Simulation summary

At the r²SCAN level, MnNiPd2 in P4/mmm shows a plasma frequency of 6.16 eV, a rms Fermi velocity of 5.73 ×10⁵ m/s, a resistivity times mean free path of 8.92 ×10⁻¹⁶ Ω m², a lowest plasma frequency of 6.11 eV, a highest plasma frequency of 6.27 eV and a resistivity times mean free path along best axis of 8.76 ×10⁻¹⁶ Ω m².
At the r2SCAN+rVV10 level, C13H12AgN3S2 in P-1 shows a nearest neighbours (C–H) of 1.08 Å, a nearest neighbours (C–N) of 1.17 Å, a nearest neighbours (C–C) of 1.38 Å, a nearest neighbours (C–S) of 1.65 Å and a nearest neighbours (Ag–N) of 2.35 Å.
At the r²SCAN level, TlPu(SO4)2 in C2/m shows an electron density of states mass of 12 m_e, an effective density of conduction states at 300 K of 1e+21 per cm³, a distance to the next conduction band of its spin of 0.01 eV, a distance to the conduction bottom of the other spin of 1.58 eV, a hole density of states mass of 30 m_e and an effective density of valence states at 300 K of 4.1e+21 per cm³.
At the r²SCAN level, Ti2Bi3Sb in Fmm2 shows a states at Fermi level with spin-orbit coupling of 0.33 per eV per atom.
At the r²SCAN level, ZrAlGe in Cmcm shows a mean Bader charge (Zr) of 1.23 e, a mean Bader charge (Al) of -0.17 e and a mean Bader charge (Ge) of -1.06 e.
At the r2SCAN shifted to the HSE06 gap level, HgZn2NpO6 in P-1 shows an onset of direct absorption at 1 per μm of 4.22 eV, a calculated onset above band gap of 0.60 eV, an onset of direct absorption at 10 per μm of 4.46 eV, a direct absorption at 589 nm of 0.00 per μm and an efficiency of an ideal solar cell 0.5 μm thick by direct absorption of 0.1 %.
At the r2SCAN+U shifted to the HSE06 gap level, ZnNiCrO(PO4)2 in Pnma shows a refractive index at long wavelengths of 1.88, an electronic permittivity of 3.53, a refractive index at 589 nm of 1.95, a birefringence at long wavelengths of 0.153, a birefringence at 589 nm of 0.243 and an onset of direct absorption at 1 per μm of 2.75 eV.
According to r²SCAN, DyAsSe in Pnma has an interband ε2 (0.5 eV) of 17, an interband ε2 (0.75 eV) of 21, an interband ε2 (1 eV) of 15, an interband ε2 (1.25 eV) of 17, an interband ε2 (1.5 eV) of 17 and an interband ε2 (2 eV) of 16.
According to r2SCAN+rVV10, C10H4Cl2N4S4 in P21/c has a mean Bader basin volume (C) of 8.9 Å³, a mean Bader basin volume (H) of 6.3 Å³, a mean Bader basin volume (N) of 15.1 Å³, a mean Bader basin volume (S) of 23.6 Å³ and a mean Bader basin volume (Cl) of 28.6 Å³.
According to r²SCAN, Rh2SbTe in P-6m2 has a unscreened plasma energy of free electrons of 5.22 eV, a least unscreened plasma energy over polarisations of 5.06 eV, a lowest plasmon of 20.43 eV, a plasmonic quality −ε1/ε2 at 633 nm of 0.41, a sunlight absorbed by an opaque piece of 39 % and a daylight through a 10 nm film of 35 %.
At the r²SCAN level, SrCa2Bi2 in P-3m1 shows a r2SCAN gap without the coupling of 1.45 eV.
At the r²SCAN level, Y2NiGa in P21/m shows an interband ε2 (3 eV) of 8.3 and an interband ε2 (5 eV) of 6.2.